- α-cristobalite SiO2(101) with 4.9 single silanols per nm², band of the symmetric C-H stretch of CH2 bonded to C and Ru (2 modes per cell) at the reacting site after the step O-H* + Ru(EtCp)(dmpd) → O-Ru(dmpd)* + EtCpH (dmpd = 2,4-dimethylpentadienyl), 1.6 nm² cell: r²SCAN+rVV10 (remark: such values missed their lab check in r2SCAN+rVV10; the product may have lower forms) harmonic vibrational frequency of the band's lowest mode 3057 cm⁻¹, ω_harm (highest mode of the band) 3077 cm⁻¹